{"formula": "mazorite (Ba3(PO4)2)", "xc": "r2SCAN meta-GGA", "me* (∥ ab) [m0]": 1.5, "me* along c [m0]": 0.99}